Simulation summary

With r2SCAN, we obtain for W diffusion along the Σ3 (110) twist grain boundary in bcc Mo (remark: this method missed its lab check) a ΔE_sub of W relative to the most stable W state there of 0.00 eV and a ΔE(W_Mo–V_Mo) vs. the lowest-energy W configuration there of 2.72 eV.